WMoGe4 [C2/m] by HSE03 -> average DOS within approximately ±0.2 eV of the Fermi level 0.115 states/eV per atom
ZrGe [Cmcm, no. 63] by OFR2 -> average DOS within approximately ±0.2 eV of the Fermi level 0.353 states/eV per atom, average electron speed at the Fermi level 4.110 10⁵ m/s
HfZrVN3 [P3m1, no. 156] by mBEEF (remark: not the ground state; doubtful) -> average DOS within approximately ±0.2 eV of the Fermi level 0.494 states/eV per atom
monoclinic WP2, ε_[100] = -3%, uniaxial by vdW-DF-cx -> average DOS within approximately ±0.2 eV of the Fermi level 0.279 states/eV per atom
Rh5Al3 [Cmmm, no. 65] by WC -> average DOS within approximately ±0.2 eV of the Fermi level 0.651 states/eV per atom
Pd3SeS5 [R3, no. 146] by rVV10 -> average DOS within approximately ±0.2 eV of the Fermi level 0.343 states/eV per atom, G_Hill 29.46 GPa, Young's modulus (Voigt–Reuss–Hill average) 75.77 GPa, elastic tensor component C11 153.4 GPa, elastic tensor component C12 55.04 GPa, elastic tensor component C13 37.26 GPa
ScAuAg [I4mm, no. 107], ε_[110] = -2%, uniaxial by OFR2 -> average DOS within approximately ±0.2 eV of the Fermi level 0.352 states/eV per atom, average electron speed at the Fermi level 5.579 10⁵ m/s, elastic strain energy 4.454 meV per atom, uniaxial stress (tension positive) -3.926 GPa
Ta2ZrSi2C5 [P3m1, no. 156], lattice parameters set to Ta2TiSi2C5 values by hybrid DFT (HSE06) -> average DOS within approximately ±0.2 eV of the Fermi level 0.199 states/eV per atom
SrGaN [P4/nmm, no. 129], ε_[100] = -1%, uniaxial by hybrid DFT (HSE06) -> average DOS within approximately ±0.2 eV of the Fermi level 0.149 states/eV per atom, elastic strain energy 0.632 meV per atom, uniaxial stress (tension positive) -1.090 GPa
NiCuAs [P4/nmm, no. 129] by DFT (PBEsol) -> average DOS within approximately ±0.2 eV of the Fermi level 0.657 states/eV per atom, isotropically averaged Drude plasma energy 5.415 eV, unscreened plasma energy in the basal plane 5.486 eV, Drude plasma energy ħω_p along the c axis 5.270 eV, direction-averaged ρλ 8.308 10⁻¹⁶ Ω m², in-plane ρ0 × λ (⊥ c) 7.942 10⁻¹⁶ Ω m²
Nb3S2 [I4/mmm, no. 139] by r²SCAN+D3(BJ) -> average DOS within approximately ±0.2 eV of the Fermi level 0.450 states/eV per atom
SrLaAg2Ga2 [P-3m1, no. 164], ε_[11-20] = +1.2%, uniaxial by DFT (r2SCAN) -> average DOS within approximately ±0.2 eV of the Fermi level 0.875 states/eV per atom
VCu [Cmmm, no. 65] by TASK -> average DOS within approximately ±0.2 eV of the Fermi level 0.996 states/eV per atom, average electron speed at the Fermi level 2.968 10⁵ m/s
ZrTiTe4 [P2/m] by r²SCAN-L (remark: doubtful) -> average DOS within approximately ±0.2 eV of the Fermi level 0.331 states/eV per atom
NbVN2 [P3m1] by DFT (LDA) -> average DOS within approximately ±0.2 eV of the Fermi level 0.539 states/eV per atom, average electron speed at the Fermi level 2.745 10⁵ m/s
SrCa2Ga4 [Immm, no. 71], +3.6% equibiaxial strain in (001) by DFT (PBEsol) -> average DOS within approximately ±0.2 eV of the Fermi level 0.592 states/eV per atom, elastic strain energy 15.16 meV per atom, mean in-plane stress (negative in compression) 2.466 GPa
CSi3 [P-6m2], +1.5% biaxial strain in the (0001) plane by DFT (LDA) -> average DOS within approximately ±0.2 eV of the Fermi level 0.140 states/eV per atom
MoSi2-type Ti2Pd [I4/mmm], -0.75% biaxial strain in the (110) plane by r²SCAN+rVV10 -> average DOS within approximately ±0.2 eV of the Fermi level 0.566 states/eV per atom, average electron speed at the Fermi level 4.552 10⁵ m/s
Pt5SiAs [P4/mmm, no. 123], lattice parameters set to Ni5SiAs values by PBEsol+SOC -> average DOS within approximately ±0.2 eV of the Fermi level 0.358 states/eV per atom
CaAu3Si [I4mm] by DFT (PBEsol) -> average DOS within approximately ±0.2 eV of the Fermi level 0.360 states/eV per atom, isotropically averaged Drude plasma energy 5.790 eV, unscreened plasma energy in the basal plane 5.819 eV, Drude plasma energy ħω_p along the c axis 5.732 eV, direction-averaged ρλ 12.69 10⁻¹⁶ Ω m², in-plane ρ0 × λ (⊥ c) 12.29 10⁻¹⁶ Ω m²
CdY2ScC [P4/mmm] by OFR2 -> average DOS within approximately ±0.2 eV of the Fermi level 0.807 states/eV per atom
V6InSb [Pm-3, no. 200] by SOGGA11 -> average DOS within approximately ±0.2 eV of the Fermi level 1.653 states/eV per atom
SrAg2PtGe [I4mm] by LDA (VWN) -> average DOS within approximately ±0.2 eV of the Fermi level 0.475 states/eV per atom
ScAu2Sb [I4/mmm] by hybrid DFT (HSE06) -> average DOS within approximately ±0.2 eV of the Fermi level 0.329 states/eV per atom, average electron speed at the Fermi level 8.926 10⁵ m/s
HfTi2WN4 [Pmm2] by DFT (PBEsol) -> average DOS within approximately ±0.2 eV of the Fermi level 0.408 states/eV per atom, G_Hill 179.3 GPa, Young's modulus (Voigt–Reuss–Hill average) 452.5 GPa, Poisson's ratio (Hill) 0.262, speed of sound (longitudinal, polycrystalline) 7.197 km/s, speed of sound (shear waves, polycrystal) 4.087 km/s
PtRh3 [Pmm2], on the lattice of PtAu3 by HSE12s -> average DOS within approximately ±0.2 eV of the Fermi level 1.099 states/eV per atom, average electron speed at the Fermi level 4.052 10⁵ m/s
ZrCo4Sn [F-43m, no. 216] by hybrid DFT (HSE06) -> average DOS within approximately ±0.2 eV of the Fermi level 0.200 states/eV per atom, spin polarization near the Fermi level -47.05 %, maximum local spin moment 1.945 μ_B
TiNb2N [P4/nmm] by HSE12s -> average DOS within approximately ±0.2 eV of the Fermi level 0.508 states/eV per atom
LaYBi2 [R-3m, no. 166], -1% equibiaxial strain in (10-10) by DFT (PBEsol) -> average DOS within approximately ±0.2 eV of the Fermi level 0.164 states/eV per atom, average electron speed at the Fermi level 6.138 10⁵ m/s, elastic strain energy 1.754 meV per atom, mean in-plane stress (negative in compression) -0.871 GPa
Ti2TaWN2 [P4mm, no. 99] by TM -> average DOS within approximately ±0.2 eV of the Fermi level 0.904 states/eV per atom
CaGa3Al [I4mm, no. 107], under 2 GPa by DFT (LDA) -> average DOS within approximately ±0.2 eV of the Fermi level 0.187 states/eV per atom
La4Pd2Zn2BC [I4/mmm, no. 139], ε_[100] = +2.4%, uniaxial by hybrid DFT (HSE06) -> average DOS within approximately ±0.2 eV of the Fermi level 0.472 states/eV per atom, elastic strain energy 2.038 meV per atom, uniaxial stress (tension positive) 1.196 GPa